Simulation summary

amorphous SiO2 with 4.1 OH per nm², reaction O-H* + MoO2Cl2 → O-MoO2Cl* + HCl at a full inhibitor layer of acetic acid (bound by AcOH + OH* → C2H3O2* + H2O; 3.4 per nm²), 1.45 nm² cell, gas at 10 Pa | transition-state theory on HSE06-D3(BJ)//r2SCAN+rVV10 (remark: not checked against measurements; one patch of a glass that a learned potential made; the slab has a lower form; with estimated vibrations) | base-10 logarithm of the per-site net rate in s⁻¹ at 250 °C, assuming no competing reactions: -7.1 | base-10 logarithm of the per-site net rate in s⁻¹ at 400 °C, assuming no competing reactions: -5.7 | base-10 logarithm of the per-site net rate in s⁻¹ at 550 °C, assuming no competing reactions: -4.8